First-principles data

Calculations on the reaction N-H* + MoO2Cl2 → N-MoO2Cl* + HCl at a full inhibitor layer of CF3C2H4SH (bound by CF3C2H4SH + NH2* → C3H4SF3* + NH3; 3.4 per nm²), less one molecule per cell, on a-Si3N4 with an areal density of 4.3 per nm² for NH2 and 4.3 per nm² for NH (1.16 nm² of surface per supercell) with rev-vdW-DF2//r²SCAN+rVV10 (remark: not checked against measurements; its edge-sharing tetrahedra may be unusually reactive; one patch of a glass that a learned potential made; the reference layer relaxed to a lower form; the slab has a lower form) yield a ΔE_rxn (separated reactants → adsorbed products) of 0.12 eV and a reaction energy from the separated reactants to the separated products of 0.56 eV.
With r²SCAN on r²SCAN+rVV10 geometries, we obtain for an N atom (in N2, which has no bond to the surface; bonded to N; one of 2 alike) of reacted N2O (split into N2 (with no bond to the surface) and O (on Si)) on Si(100)-(2×1) with every dimer capped by one OH and one H, the OH groups aligned on one side of the row (surface concentration Γ = 0.85 nm⁻²) (remark: other products may be lower; less sure, as electrons probably drifted into a level that the hole pulls down; a charge-transfer final state, so the main line may lie higher) a net Bader charge of the core-ionized nitrogen atom, core-hole charge included of -0.58 e and an increase in the adsorbate's Bader electron population with the core hole (an overestimate of the charge transfer) of 0.68.